Simulation summary

When aqueous-phase [Sn(HPO4)(OH)(H2O)]− (distorted trigonal pyramidal, singlet, ligand bound by 1 phosphoryl O, protonated at phosphoryl O; ligand, in any protonation state: phosphate) is calculated with B3LYP-D4/C-PCM with no outer waters, the d(Sn–O_phosphoryl) is 2.144 angstrom, the r(Sn-OH) is 2.107 angstrom and the d(Sn–OH2) is 2.352 angstrom.